When a neutral K vacancy in K2NaInP2 in C2/c (24-atom cell) is calculated with DFT (PBEsol) (remark: doubtful: the moment doesn't fit the electron count, so bands are partly filled on this k-mesh), the M_tot per cell is 0.667 Bohr magnetons and the largest single-site spin moment (m_max) is 0.103 Bohr magnetons.
When a F-on-O substitution (FO) (site 5 of 12) in RbHSeO4 in #1 (4.17% F doping) is calculated with DFT (PBEsol), the M_tot per cell is 1 Bohr magnetons and the largest single-site spin moment (m_max) is 0.229 Bohr magnetons.
We ran r2SCAN meta-GGA on a Mg-on-Ga substitution (MgGa) in InGa2As2Sb in #119 (1 of 10 replaced) (remark: doubtful) and found that its M_tot per cell is 0.250 Bohr magnetons and its largest single-site spin moment (m_max) is 0.033 Bohr magnetons.
We ran GAM on a neutral Li interstitial in Ba4NiO6 in R-3c (44-atom cell) and found that its M_tot per cell is 1 Bohr magnetons and its largest single-site spin moment (m_max) is 0.652 Bohr magnetons.
We ran PBEsol+U+SOC on a vanadium-on-Si substitution in davemaoite (CaSiO3) in #221 (1 of 8 replaced) and found that its M_tot per cell is 0.999 Bohr magnetons, its largest single-site spin moment (m_max) is 1.071 Bohr magnetons and its maximum magnitude of the site-projected orbital moment is 0.423 Bohr magnetons.
We ran DFT (PBEsol) on Pt substituting for Ga in chalcopyrite CuGaS2 in I-42d (1 in 8) (remark: doubtful: the moment doesn't fit the electron count, so bands are partly filled on this k-mesh) and found that its M_tot per cell is 1.22 Bohr magnetons and its largest single-site spin moment (m_max) is 0.317 Bohr magnetons.
We ran r2SCAN meta-GGA on a Cu-on-Ni substitution (CuNi) in CaNiN in #131 (1 of 8 replaced) (remark: doubtful) and found that its M_tot per cell is 3.325 Bohr magnetons.
We ran DFT (PBEsol) on the neutral Cl vacancy (VCl) (site 1 of 3) in BaGdCl5 in #15 (supercell size: 28 atoms) and found that its M_tot per cell is 27 Bohr magnetons and its largest single-site spin moment (m_max) is 6.723 Bohr magnetons.
When the neutral Mg vacancy (VMg) in MgZn2S3 in #119 (supercell size: 30 atoms) is calculated with r2SCAN meta-GGA, the M_tot per cell is 2 Bohr magnetons and the largest single-site spin moment (m_max) is 0.264 Bohr magnetons.
We ran BEEF-vdW on the neutral Al vacancy (VAl) (site 2 of 2) in BaAl4O7 in #15 (supercell size: 48 atoms) and found that its M_tot per cell is 3 Bohr magnetons and its largest single-site spin moment (m_max) is 0.667 Bohr magnetons.
When Cr substituting for Mg (site 1 of 2) in beta-MgMoO4 in C2/m (1 in 4) is calculated with r2SCAN meta-GGA, the M_tot per cell is 4 Bohr magnetons and the largest single-site spin moment (m_max) is 3.104 Bohr magnetons.
When Ge substituting for Ga in Ga2SSe2 in I41md (1 in 12) is calculated with DFT (PBEsol) (remark: doubtful), the M_tot per cell is 0.333 Bohr magnetons and the largest single-site spin moment (m_max) is 0.053 Bohr magnetons.
We ran r2SCAN+rVV10 on a Ni-on-Ag substitution (NiAg) in RbAgHgSe2 in #12 (1 of 6 replaced) (remark: doubtful: the moment doesn't fit the electron count, so bands are partly filled on this k-mesh) and found that its M_tot per cell is 1.111 Bohr magnetons and its largest single-site spin moment (m_max) is 0.966 Bohr magnetons.
We ran r2SCAN meta-GGA on a neutral La vacancy in NaLa2FeO6 in R-3 (30-atom cell) and found that its M_tot per cell is 12 Bohr magnetons and its largest single-site spin moment (m_max) is 2.470 Bohr magnetons.
We ran MGGAC on the neutral I vacancy (VI) in SrCaNI in #186 (supercell size: 32 atoms) and found that its M_tot per cell is 1 Bohr magnetons and its largest single-site spin moment (m_max) is 0.015 Bohr magnetons.
We ran DFT (PBEsol) on the neutral Ga vacancy (VGa) (site 1 of 3) in Ga2AlN3 in #115 (supercell size: 48 atoms) (remark: doubtful: the cell, or its vacuum, may be too small for this result) and found that its M_tot per cell is 1 Bohr magnetons and its largest single-site spin moment (m_max) is 0.367 Bohr magnetons.